DFT results

Within PBEsol, MoTaAs3 (space group C2/m) is found to have an E_form of -0.33 eV/atom.
Within r²SCAN, the (100) surface of TiNbGe2Si2 (space group C2) (6.4 Å film) is found to have a N(E) within ~0.2 eV of EF of 0.511 states/eV per atom.
Within r²SCAN, CuCo6Pd (space group Amm2) is found to have a N(E) within ~0.4 eV of EF of 0.615 states/eV per atom, a spin polarization around the Fermi energy of -59.62 % and a maximum local spin moment of 2.049 μ_B.
Within LDA, MoNiCuAl (space group P4mm) is found to have a N(E) within ~0.4 eV of EF of 0.547 states/eV per atom.
The (11-20) surface of Zn5SSe3Te (space group R3m) (8.0 Å film) was studied in PBEsol+D3(BJ), where its conduction band minimum below the vacuum level equals 3.64 eV.
Within r²SCAN, the (110) surface of La2NiGa6 (space group Fm-3m) (9.4 Å film) is found to have a γ_surf of 1.07 J/m^2.
AgCuIn2Te3S (space group Cm) was studied in r²SCAN, where its mean separation ⟨d⟩ between sulfur and its 4 closest neighbors equals 2.477 Å and its mean separation ⟨d⟩ between tellurium and its 4 closest neighbors equals 2.756 Å.
HfNb3CN2 (space group Imm2) was studied in MACE-MPA-0 (machine-learned potential), where its mean atomic volume equals 12.5 Å³/atom.
Within GW (G0W0@r²SCAN), Sr2CaSnTe4 (space group P2/m) is found to have a computed maximum bandgap in the neighbourhood of the Fermi energy of 2.510 eV and a computed highest occupied to lowest unoccupied eigenvalue gap of 2.510 eV.
Within PET-OMat-S (machine-learned potential), TiRh2Au6 (space group Immm) is found to have an isotropic shear modulus μ (Hill approximation) of 40.41 GPa, an E_VRH of 111.2 GPa, a maximum phonon frequency at Γ (simulation cell) of 183.0 1/cm, a ν (Hill average) of 0.376, a longitudinal sound speed in the polycrystalline material of 3.579 km/s and a transverse elastic wave velocity in the polycrystal of 1.597 km/s.
The (010) facet of HfZrSn (space group Pnma) (film thickness 9.6 Å) was studied in GAM (remark: doubtful: it includes the strain energy of another functional's geometry), where its γ_surf equals 1.90 J/m^2.
Pd12AuBi3 (space group P4/mmm) was studied in AM05, where its N(E) within ~0.4 eV of EF equals 0.528 states/eV per atom.